[SevenNet-l3i5 (machine-learned potential)] YSi2 (P6/mmm), -1% uniaxial strain along [0001]: strain energy per atom = 0.678 meV per atom, uniaxial stress σ (positive in tension) = -1.122 GPa
[PBEsol] Cu₂SiSe₃ (#9) (remark: doubtful: it relaxed to a cell whose proportions differ from the given one's by over 8%): median photon energy hν for optical transitions = 2.975 eV, ΔE relative to the Imm2 configuration = -5.117 meV per atom
[rev-vdW-DF2] YOBr (R-3m): direction-averaged hole mass mh (harmonic mean) = 2.225 m₀, Voigt–Reuss–Hill shear modulus = 19.33 GPa, E_Hill = 49.90 GPa, C11 = 119.8 GPa, C12 = 42.19 GPa
[SOGGA] TiAuF₆ (#225): average volume per atom = 17.1 A^3/atom